Computed values

triclinic C13H10BrNO in P-1 was studied in r²SCAN+rVV10, where its average C Bader charge equals 0.11 e, its average H Bader charge equals 0.12 e, its average O Bader charge equals -1.24 e, its average N Bader charge equals -1.32 e and its average Br Bader charge equals -0.09 e.

Within r²SCAN, SrZnO2 in Pna21 is found to have an average Sr Bader charge of 1.56 e, an average Zn Bader charge of 1.22 e and an average O Bader charge of -1.39 e.

tetragonal Ni15ZnSn4 in P4/mmm was studied in r²SCAN, where its average Ni Bader charge equals -0.17 e, its average Zn Bader charge equals 0.31 e and its average Sn Bader charge equals 0.58 e.

triclinic CaCr(CO3)2 in P-1 was studied in r²SCAN+U, where its average Ca Bader charge equals 1.67 e, its average Cr Bader charge equals 1.56 e, its average C Bader charge equals 2.37 e and its average O Bader charge equals -1.33 e.

cubic ScCoRuAl in F-43m was studied in r²SCAN, where its average Sc Bader charge equals 1.49 e, its average Co Bader charge equals -0.95 e, its average Ru Bader charge equals -2.07 e and its average Al Bader charge equals 1.53 e.

orthorhombic MgPtSe2 in Immm was studied in r²SCAN+rVV10, where its average Mg Bader charge equals 1.66 e, its average Pt Bader charge equals -0.55 e and its average Se Bader charge equals -0.56 e.

tetragonal VAuAl in P4/nmm was studied in r²SCAN, where its average V Bader charge equals 0.18 e, its average Au Bader charge equals -1.35 e and its average Al Bader charge equals 1.18 e.

Within r²SCAN, orthorhombic YRhGa in Pnma is found to have an average Y Bader charge of 1.66 e, an average Rh Bader charge of -1.41 e and an average Ga Bader charge of -0.25 e.

triclinic C22H34MnN6O12 in P-1 was studied in r²SCAN+rVV10, where its average N Bader charge equals -1.33 e, its average H Bader charge equals 0.29 e, its average Mn Bader charge equals 1.57 e, its average C Bader charge equals 0.53 e and its average O Bader charge equals -1.26 e.

Within r²SCAN, monoclinic Cu2NiGeSe4 in C2 is found to have an average Cu Bader charge of 0.44 e, an average Ni Bader charge of 0.59 e, an average Ge Bader charge of 0.95 e and an average Se Bader charge of -0.60 e.

PdGa2I6Br2 in C2/m was studied in r²SCAN+rVV10, where its average Pd Bader charge equals 0.18 e, its average Ga Bader charge equals 1.14 e, its average I Bader charge equals -0.24 e and its average Br Bader charge equals -0.50 e.

Rh2CrSn in P4/mmm was studied in r²SCAN, where its average Rh Bader charge equals -0.75 e, its average Cr Bader charge equals 0.91 e and its average Sn Bader charge equals 0.60 e.